Calculated properties

TiNbN₂ [P4/mmm, #123], +0.8% biaxial strain parallel to (001); HSE; volume 10.1 Å³/atom
Ir₄Ni₂Pd₃ [Immm, #71]; r²SCAN; density of states within about 0.2 eV of the Fermi level 1.519 states/eV per atom
Pb₂HfNbSe₆ [P4/mmm, #123]; HSE; density of states within about 0.2 eV of the Fermi level 0.308 states/eV per atom
Cu₂HgSiSeTe₃ [Cm, #8]; GGA-PBEsol; formation energy -0.14 eV/atom